DFT results

r2SCAN with spin–orbit coupling predicts that holes in ZnC8O4F4·4H2O (P-1) (remark: The holes are so heavy that they may hop rather than move in bands, which the calculation assumes) has a thermopower at 600 K for a doping level of 1e+18 cm⁻³ of 766 uV/K, a thermopower at 600 K for a doping level of 1e+19 cm⁻³ of 568 uV/K, a thermopower at 600 K for a doping level of 1e+20 cm⁻³ of 369 uV/K and a thermopower at 600 K for a doping level of 1e+21 cm⁻³ of 162 uV/K. r2SCAN with spin–orbit coupling gives positive charge carriers (holes) in CaO$_{12}$S$_3$Ti (R3c) (remark: The holes are so heavy that they may hop rather than move in bands, which the calculation assumes) a thermopower at 600 K for a doping level of 1e+18 cm⁻³ of 800 uV/K, a thermopower at 600 K for a doping level of 1e+19 cm⁻³ of 601 uV/K, a thermopower at 600 K for a doping level of 1e+20 cm⁻³ of 403 uV/K and a thermopower at 600 K for a doping level of 1e+21 cm⁻³ of 200 uV/K.